{"formula": "B2H6 adsorbed on Si(100)-(2×1), with one F on each dimer atom", "case": "coverage 0.85 per nm², intact", "xc": "ωB97M-V//r²SCAN+rVV10", "remark": "not checked against measurements", "adsorbate binding energy Eb (more negative = stronger binding) [eV]": -0.29}
{"formula": "H2 adsorbed on fluorinated anatase TiO2(101), with 5.2 terminal F and 5.2 bridging F per nm²", "case": "adsorbed without dissociation, 0.86/nm²", "xc": "RPBE-D3//r²SCAN+rVV10", "remark": "not checked against measurements", "adsorbate binding energy Eb (more negative = stronger binding) [eV]": -0.08}